When complex of four-coordinated Cl with neighboring Sn and Si atoms in Y$_{2}$O$_{3}$ under Δμ(O) = −4 eV conditions is calculated with VASP (PBEsol, Makov-Payne), the defect relaxation energy for the first captured electron is 1.17 eV, the optical trap energy of the first electron is 3.22 eV and the correlation energy (U) is -0.290 eV.
When Si-doped HfO$_{2}$ (isolated dopant, Δμ(O) = −2 eV) is calculated with our DFT code (r2SCAN, Freysoldt), the defect relaxation energy for the first captured electron is 2.04 eV, the optical trap energy of the first electron is 2.46 eV, the correlation energy (U) is 0.328 eV and the E$_{b}$ is 0.000 eV.
We ran VASP (HSE06 single points, Freysoldt) on three-coordinate oxygen vacancy neighboring germanium and yttrium in ZrO$_{2}$ at a relative chemical potential Δμ(O) of −3.9 eV and found that its defect relaxation energy for the first captured electron is 1.64 eV, its optical trap energy of the first electron is 3.52 eV, its correlation energy (U) is -0.551 eV and its E$_{b}$ is 1.27 eV.